Calculated properties

potassium aluminum telluride KAlTe2 (space group I4/mcm, tetragonal), +1% (001) biaxial strain by MACE-MPA-0 (machine-learned potential) → volume 34.4 Å³/atom